DFT results

NbSr<sub>4</sub>Sb<sub>3</sub>O<sub>14</sub> in Cm, no. 8
functional: SevenNet-l3i5 (machine-learned potential)
G<sub>H</sub>: 56.14 GPa
Hill Young's modulus E<sub>H</sub>: 145.5 GPa
highest Γ-point phonon frequency of the simulation cell: 803.0 1/cm
Poisson's ratio (Hill): 0.296
polycrystalline longitudinal elastic wave velocity v<sub>l</sub>: 6.014 km s⁻¹
shear sound speed (polycrystalline): 3.238 km s⁻¹

CdMg<sub>2</sub>S<sub>2</sub>Se in Cmc2<sub>1</sub>, no. 36
functional: HISS
theoretical minimum direct band gap: 3.866 eV

titanium niobium silicide TiNbSi in P31m, no. 157
functional: r2SCAN+SOC
D(E) averaged from about 0.4 eV below to about 0.4 eV above E<sub>F</sub>: 0.746 states/eV per atom

nickel zinc carbide Ni<sub>6</sub>Zn<sub>2</sub>C in P4/mmm, no. 123, neutral V<sub>Ni</sub> (12-fold site), 36 atoms per supercell, pure elements as reference
functional: r2SCAN meta-GGA
E<sub>f</sub>: 1.4 eV